Simulation summary

TaPd5 in Cmmm, No. 65, ε_biax = +0.8% in the (010) plane by HSE12s+SOC => density of states within about 0.2 eV of the Fermi level 0.372 states/eV per atom, energy relative to the unstrained cell 1.542 meV/atom, mean in-plane stress, positive in tension 1.951 GPa
CdGeTeO6 in P312, No. 149 by AFQMC => cohesive energy 4.129 eV/atom
Ge2Bi2Te3Se3 in Cm, No. 8 by GW (G0W0@r2SCAN) => computed band gap 0.87 eV
HfZrSn2S8 in I-4m2, No. 119 by GAM (remark: doubtful) => mean electron mass 0.19 m_e